WLa2N4 in Fddd, no. 70, (010)-oriented surface, slab thickness = 5.3 Å / HISS (remark: doubtful: it includes the strain energy of another functional's geometry) / surface energy σ: 1.22 J m⁻²